Computed values

DFT-r2SCAN gives Y11Ta5O28 in C2/m, no. 12 a density of 6.81 g/cm³, an energy above competing phases of 28 meV/atom and a cohesive energy of 7.37 eV/atom.
r2SCAN+rVV10 gives Ba6In5N in R-3c, no. 167 a density of 5.47 g/cm³, an energy above competing phases of -16 meV/atom, a cohesive energy of 3.26 eV/atom and a states at Fermi level of 0.60 per eV per atom.
DFT-r2SCAN gives Ba2YAg5S6 in C2/m, no. 12 a density of 5.58 g/cm³, an energy above competing phases of -11 meV/atom and a cohesive energy of 4.11 eV/atom.
r2SCAN+U predicts that Bi4Cu3V2O14 in P-1, no. 2 has a density of 7.25 g/cm³ and an energy above competing phases of -4 meV/atom.